compound	system	method	remark	vibrational frequency in the harmonic approximation [1/cm]
amorphous SiO₂ surface model (OH coverage = 4.1 nm⁻²)	band of the rock of CH2 bonded to C and N (mixed with the rock of CH3 bonded to C; rock of CH3 bonded to N; the higher in wavenumber of 2 such; one mode per cell) at the reacting site before the step O-H* + (O)2Hf(NEtMe)2* → (O)3Hf(NEtMe)* + HNEtMe (earlier: Hf(NEtMe)4 binds at O-H and loses NEtMe as HNEtMe, then the grafted group loses NEtMe as HNEtMe to another O-H), 1.5 nm² cell	rev-vdW-DF2	such values missed their lab check in r2SCAN+rVV10; one small patch, and a learned potential made the glass	1133